{"compound": "MnAuAg", "space_group": "I4mm", "system": "(110) surface, 9.4 Å film", "method": "PBEsol", "specific surface energy [J/m²]": 1.25}
{"compound": "TeAsI", "space_group": "C2/m", "system": "neutral Li at an interstitial site, 36-atom cell", "method": "SCAN+rVV10", "calculated largest eigenvalue gap in the neighborhood of the Fermi level [eV]": 0.602, "calculated energy separation between the highest filled and lowest empty states [eV]": 0.000}
{"compound": "Sc2TiMnSi2", "space_group": "P-4m2", "method": "r2SCAN", "remark": "doubtful", "atomic volume [Å^3/atom]": 17.4}
{"compound": "YNi4Ga6", "space_group": "P-6m2", "system": "neutral Ni vacancy (9-fold site), 33-atom cell, from the pure elements", "method": "HSE06", "remark": "doubtful: it includes the strain energy of another functional's geometry", "E_form [eV]": 0.86}
{"compound": "Ga2Al2AsSb3", "space_group": "Pmm2", "method": "r2SCAN", "a-axis lattice constant [Å]": 4.277, "lattice parameter b [Å]": 8.544, "c [Å]": 6.018}
{"compound": "rock-salt YN", "space_group": "Fm-3m", "system": "Se substituting for N, 1 in 27", "method": "PET-OMat-S (machine-learned potential)", "substitution energy E_sub [eV]": 1.27}
{"compound": "SrCuRhSb2(100) slab", "space_group": "P4/nmm", "system": "4.5 Å film", "method": "WC", "specific surface energy [J/m²]": 0.75}
{"compound": "SrRh2P2", "space_group": "I4/mmm", "system": "neutral P-on-Rh antisite, 25-atom cell, from the pure elements", "method": "r2SCAN", "E_form [eV]": 2.54}
{"compound": "Nb2IrPdSi2", "space_group": "Pmc21", "method": "PBEsol", "minimum optical phonon frequency ω_min at the Γ point (imaginary modes negative) [1/cm]": 102.3}
{"compound": "B2PSb(11-20) slab", "space_group": "R3m", "system": "3.5 Å film", "method": "PBEsol", "calculated lowest direct band-gap energy E_dir [eV]": 1.233}
{"compound": "2H-AlN", "system": "Ir substitutional on Al, 1 in 24", "method": "LDA", "remark": "doubtful: it includes the strain energy of another functional's geometry", "substitution energy E_sub [eV]": 7.83}
{"compound": "MgCd2HgTe4(11-20) slab", "space_group": "R3m", "system": "9.2 Å film", "method": "HISS", "EA [eV]": 3.67}
{"compound": "ordered Sn0.6Si0.2Ge0.2", "space_group": "R3m", "method": "HSE06", "calculated bandgap [eV]": 0.00}
{"compound": "Y2PtTe", "space_group": "R-3m", "method": "PET-MAD-S 1.6 (machine-learned potential)", "minimum optical phonon frequency ω_min at the Γ point (imaginary modes negative) [1/cm]": 85.03}
{"compound": "La2Ag4ZnAl3", "space_group": "C222", "system": "Si substitutional on Al (4-fold site), 1 in 9", "method": "r2SCAN+D3(BJ)-ATM+SOC", "density of electronic states g(E) within roughly 0.4 eV on either side of the Fermi level [states/eV per atom]": 0.583}
{"compound": "BaSrNiPtPb6", "space_group": "Amm2", "method": "r2SCAN", "density of electronic states g(E) within roughly 0.4 eV on either side of the Fermi level [states/eV per atom]": 0.414, "modulus of rigidity (Hill average) [GPa]": 14.28, "polycrystalline Young's modulus (Hill) [GPa]": 39.37, "energy of mixing ΔE_mix (reference states: BaSrPt2Pb6 and BaSrNi2Pb6, both in space group Amm2) [meV/atom]": 0.089, "ν_VRH": 0.379, "polycrystalline longitudinal sound velocity [km s⁻¹]": 2.711}
{"compound": "NiSe2V2O10", "space_group": "P-1", "system": "neutral Ni-on-Se antisite, 30-atom cell, from the pure elements", "method": "HSE06", "remark": "doubtful: it includes the strain energy of another functional's geometry", "E_form [eV]": 2.32}
{"compound": "Fe11Si5", "space_group": "Pm-3m", "system": "Ni substitutional on Fe (next to 3 Fe and 5 Si), 1 in 22", "method": "LDA", "density of electronic states g(E) within roughly 0.4 eV on either side of the Fermi level [states/eV per atom]": 0.839, "DOS spin polarization near EF [%]": 20.89, "net spin magnetic moment per cell [μB]": 25.24, "maximum spin magnetic moment on a single atom [μB]": 2.457}
{"compound": "La2Ir3AgSb4", "space_group": "C222", "system": "Ga substitutional on Sb (site 3 of 3), 1 in 12", "method": "r2SCAN", "substitution energy E_sub [eV]": 0.26}
{"compound": "Ti2CoNi2Si4", "space_group": "P3m1", "method": "PBEsol", "density of electronic states g(E) within roughly 0.2 eV on either side of the Fermi level [states/eV per atom]": 0.319, "modulus of rigidity (Hill average) [GPa]": 72.44, "polycrystalline Young's modulus (Hill) [GPa]": 190.8, "elastic constant C11 [GPa]": 285.8, "elastic constant C12 [GPa]": 112.9, "elastic constant C13 [GPa]": 123.0}
{"compound": "V3B2", "space_group": "P4/mbm", "system": "Te substitutional on B, 1 in 12", "method": "AM05", "remark": "doubtful: it includes the strain energy of another functional's geometry", "substitution energy E_sub [eV]": 5.46}
{"compound": "Ga2S2Te", "space_group": "I4_1md", "system": "C substitutional on Ga, 1 in 16", "method": "HSE06", "calculated largest eigenvalue gap in the neighborhood of the Fermi level [eV]": 1.152, "calculated energy separation between the highest filled and lowest empty states [eV]": 1.152, "net spin magnetic moment per cell [μB]": 1, "maximum spin magnetic moment on a single atom [μB]": 0.272}
{"compound": "K3NbSe2Te2(110) slab", "space_group": "Fmm2", "system": "20.2 Å film", "method": "HSE06", "specific surface energy [J/m²]": 0.16}
{"compound": "Mg3Nb6O11", "space_group": "P-3m1", "system": "Ti substitutional on Nb, 1 in 12", "method": "r2SCAN", "a-axis lattice constant [Å]": 6.032, "c [Å]": 7.460, "mean dopant–neighbour distance over the 5 closest atoms [Å]": 2.077, "ΔV/V (per-atom volumes) [%]": -0.778}